Q: What does r2SCAN+rVV10 with HSE06 band edges give for a BAs(110) [F-43m]/ScAlN2(110) [Pmc21] [wurtzite (10-10)] heterostructure?
A: The band offset VBM(BAs) − VBM(ScAlN2) is 2.56 eV and the band offset CBM(BAs) − CBM(ScAlN2) is 0.11 eV.

Q: What does r2SCAN+rVV10 give for Cr(110) bonded to Nb2C(0001)?
A: The reversible work per unit area to separate the interface into two free surfaces is 5.05 J/m², the Wad (capped at 2γ_metal) is 5.05 J/m² and the interfacial spacing d is 2.39 Å.